Calculated properties

- amorphous SiO₂ with 4.1 OH/nm², tricarbonyl(trimethylenemethane)ruthenium adsorbed on a full inhibitor layer of (3-aminopropyl)triethoxysilane (bound by APTES + H* → SiC7H18NO2* + C2H6O; 1.4 per nm²), A = 1.45 nm² per cell: transition-state theory on optB88-vdW//r2SCAN+rVV10 (remark: not checked against measurements; one patch of a glass that a learned potential made; the slab has a lower form; with estimated vibrations) Arrhenius activation energy Ea,des for desorption of the intact molecule, T = 250 °C 0.71 eV, log10 of the rate constant for non-dissociative desorption in s⁻¹ at 150 °C 9.0, log10 of the rate constant for non-dissociative desorption in s⁻¹ at 250 °C 10.7, log10 of the rate constant for non-dissociative desorption in s⁻¹ at 350 °C 11.8